Calculated properties

TiZr2HfN4 (space group P4/mmm, No. 123) was studied in r²SCAN, where its B0 equals 272 GPa.
InGa2AlP4 (space group P-42m) was studied in PET-OMAD-S (machine-learned potential), where its B0 equals 76 GPa.
In the lab, Sc (α, hcp, P63/mmc) at ambient pressure shows a bulk modulus of 56.7 GPa (300 K). Within PET-OMAD-S (machine-learned potential), α-Sc (under an applied pressure of 6 GPa) is found to have a B0 of 66 GPa.
In the lab, BN (P63mc) shows a bulk modulus of 400 GPa (wurtzite, 300 K). w-BN (space group P63mc) was studied in PET-OMAD-S (machine-learned potential), where its B0 equals 365 GPa.